DFT results

Formula; Space group; Functional; Remark; Unit cell dimension a [Å]; b lattice parameter [Å]; Cell parameter along the c axis [Å]; ∠(a, c) [degrees]
Ba₂CuTeO₆; C2/m; RPBE; it relaxed far from the starting structure; 11.142; 5.766; 10.312; 104.64